Simulation summary

H/Si(111) (H-capped everywhere but the reacting site), band of the Si-H stretch of SiH bonded to two Cl and Si (one mode per cell) at the reacting site after the step SiH2Cl2(g) → SiHCl2* + H* (at two neighbouring top atoms (bare Si and bare Si)), 1.2 nm² cell
functional: rev-vdW-DF2
remark: not checked against measurements; the product may have lower forms
infrared intensity (per cell, field normal to the surface): 4.0 km/mol